HSE predicts that Pt₅Cu (Amm2) (remark: doubtful: it includes the strain energy of another functional's geometry) has an E_form of 0.0 eV/atom.
r²SCAN predicts that Pb4SnSTe4 (I4/mmm) (-0.8% uniaxial strain along [001]) has a total energy per atom referenced to zero strain of 0.798 meV per atom and a σ_uniaxial (tensile > 0) of -0.954 GPa.